DFT results

compound	symmetry	case	experiment	functional	remark	result
GeSb2Se4	-	As substituting for Se (next to 3 Ge) in a sheet, 1 of 16 replaced	-	PBEsol	-	lattice parameter a 3.943 Å; z_max − z_min of the atomic positions 10.32 Å; ⟨d⟩ from the doped site to its 3 NNs 2.551 Å; areal strain based on area per atom -0.244 %
Al4P2AsSb	Pm	Ge substituting for As, 1 in 4	-	PBE	-	lattice parameter a 7.000 Å; unit-cell parameter b 4.034 Å; unit-cell parameter c 7.093 Å; ⟨d⟩ from the doped site to its 4 NNs 2.459 Å; lattice volume change on a per-atom basis -0.005 %
hexagonal titania (TiO2)	P6_222	-	TiO2 (phase not stated): density 4.23 g/cm³ (fully dense)	r²SCAN	-	lattice parameter a 5.720 Å; unit-cell parameter c 6.286 Å; calculated density 2.234 g/cm³; avg. NN distance r_NN 1.812 Å; minimum interatomic distance 1.812 Å
orthorhombic Al3PAs2	Imm2	Ge substituting for P, 1 of 5 replaced	-	LDA	-	lattice parameter a 3.955 Å; unit-cell parameter b 11.80 Å; unit-cell parameter c 5.607 Å; ⟨d⟩ from the doped site to its 4 NNs 2.430 Å; lattice volume change on a per-atom basis 1.067 %
MgZnIn4O8	F-43m	F substituting for O (next to 3 In and 1 Zn), 3.12% F	-	r²SCAN	-	lattice parameter a 8.980 Å; ⟨d⟩ from the doped site to its 4 NNs 2.330 Å; lattice volume change on a per-atom basis 1.095 %
orthorhombic NbW2MoSe8	Pmm2	-	-	PBE+D3(BJ)	-	lattice parameter a 3.315 Å; unit-cell parameter b 12.62 Å; unit-cell parameter c 5.741 Å
double perovskite barium yttrium tantalate	Fm-3m	Mo substituting for Ta, 1 of 4 replaced	-	PBE	-	lattice parameter a 8.513 Å; ⟨d⟩ from the doped site to its 6 NNs 1.992 Å; lattice volume change on a per-atom basis -0.508 %
NiAs-type CrSb	P63/mmc	-	a = 4.12, c = 5.48 Å (NiAs type (B8)), density 7.11 g/cm³ (hexagonal, 298 K)	PBE	-	lattice parameter a 4.016 Å; unit-cell parameter c 5.860 Å; calculated density 7.051 g/cm³; avg. NN distance r_NN 2.743 Å; minimum interatomic distance 2.743 Å
orthorhombic CrMnO4	Cmmm	Cl substituting for O (next to 1 Cr and 2 Mn), 1 of 16 replaced	-	PBEsol	-	lattice parameter a 6.172 Å; unit-cell parameter b 6.441 Å; unit-cell parameter c 2.891 Å; ⟨d⟩ from the doped site to its 3 NNs 2.204 Å; lattice volume change on a per-atom basis 4.783 %
rhombohedral Zr3Si3N8	R3	S substituting for N (next to 3 Zr), x_S = 12.5%	-	PBEsol	-	lattice parameter a 9.287 Å; unit-cell parameter c 6.717 Å; ⟨d⟩ from the doped site to its 3 NNs 2.388 Å; lattice volume change on a per-atom basis 2.462 %
Co2CuAg	P-6m2	Au substituting for Co (next to 6 Co and 6 Cu), 25% Au	-	PBEsol	-	lattice parameter a 2.659 Å; unit-cell parameter c 17.44 Å; ⟨d⟩ from the doped site to its 12 NNs 2.704 Å; lattice volume change on a per-atom basis 7.378 %
trigonal tellurium	-	-	a = 4.457, c = 5.929 Å (hexagonal (A8), 293 K)	PBE+D3(BJ)	doubtful: the k-mesh, or the interpolation on it, may be too coarse	lattice parameter a 4.374 Å; unit-cell parameter c 5.935 Å
orthorhombic CuZnS2	Pmc2_1	-	-	PBE	-	lattice parameter a 3.727 Å; unit-cell parameter b 6.505 Å; unit-cell parameter c 6.268 Å; calculated density 4.219 g/cm³; avg. NN distance r_NN 2.290 Å; minimum interatomic distance 2.271 Å
trigonal TiSnS3Se	P3m1	Sb substituting for Sn, 1 of 4 replaced	-	PBE+D3(BJ)	-	lattice parameter a 3.578 Å; unit-cell parameter c 11.53 Å; ⟨d⟩ from the doped site to its 6 NNs 2.636 Å; lattice volume change on a per-atom basis -0.193 %
Ga2Al2SiO8	Cm	-	-	PBE	-	lattice parameter a 12.23 Å; unit-cell parameter b 2.931 Å; unit-cell parameter c 9.282 Å
rhombohedral ordered MgSn0.5Ge0.5O3	R3	-	-	PBEsol	-	lattice parameter a 5.132 Å; unit-cell parameter c 13.86 Å